Calculated properties

Compound & Symmetry & System & Theory & Remark & Result & measured \\
\hline
ZnScY & Pnma & (010) surface & r2SCAN & on (010), with the saddle 0.59 eV below the gas & r2SCAN activation energy for NH$_{3}$ dissociation from the gas phase 0.00 eV & - \\
ordered Sr$_{0.25}$Ca$_{0.75}$HfO$_{3}$ & Pm & (010) surface & r2SCAN+rVV10 & from the mean of two faces 1.8 eV apart & electron affinity χ from a semilocal functional 0.50 eV; ionisation potential from a semi-local functional 5.47 eV & - \\
V4C3 & Cmmm & interstitial O & r2SCAN & - & binding energy for single-O insertion 3.43 eV; volume occupied by a single inserted O atom 3.7 Å³; change in the cell's net magnetic moment due to a single oxygen interstitial 0.00 μ_B & - \\
MnMgTe$_{2}$ & P$\bar{4}$m2 & v$_\text{Mn}$[0] defect, Mn-rich & r2SCAN+rVV10 & - & E$_{f}$ 3.06 eV & - \\
Pd$_{8}$Y & I4/mmm & (301) surface & RPBE & - & adsorption energy of atomic hydrogen at the GGA-RPBE level -0.56 eV & - \\
AgKTe & P4/nmm & - & HSE06 & - & computed band-gap energy 1.67 eV & - \\
In$_{2}$TeS$_{2}$ & Cc & - & HSE06 & - & computed E$_{g}$ (direct) 1.94 eV; computed electronic band gap E$_{g}$ with SOC included 1.84 eV & - \\
ordered CaSe$_{0.5}$S$_{0.5}$ & I$\bar{4}$2d & - & HSE06 & - & computed E$_{g}$ (direct) 4.22 eV; computed electronic band gap E$_{g}$ with SOC included 4.12 eV & - \\
ZrNiSn (zirconium nickel stannide) & P6$_{3}$mc & - & r2SCAN & with most of the surface rearranged & elongation of the Wulff shape 1; equilibrium morphology flatness 1.118; proportion of the equilibrium particle surface occupied by the dominant facet type 42 %; weighted surface energy γ̄ (Wulff shape) 1.83 J/m^2; E$_{f}$ of a 5 nm nanoparticle -0.379 eV/atom; particle sphericity from the Wulff construction 0.96 & - \\
PtAcI & P$\bar{3}$m1 & start: r²SCAN & GW (G₀W₀@r2SCAN) & - & computed band-gap energy 1.09 eV & - \\
Zr$_{3}$SiN$_{2}$ & P6$_{3}$/mmc & - & r2SCAN & - & net magnetization 0.00 μB per atom & - \\
wurtz-stannite CdCu$_{2}$SiS$_{4}$ & - & - & r2SCAN+rVV10 & - & density 4.36 g/cm^3; energy above the convex hull of competing phases -16 meV per atom; cohesive energy (E$_{coh}$) 3.97 eV/atom & density 4.27 g/cm³ (orthorhombic, X-ray density) \\